First-principles data

Within r2SCAN, the (100) ordered Ge₀.₅Si₀.₅C surface (space group Ama2) (10.6 Å film) is found to have a mean distance to the closest neighbouring atom of 1.711 Å, a z_max − z_min of the slab's atomic positions of 10.38 Å and a shortest nearest-neighbor distance of 1.272 Å.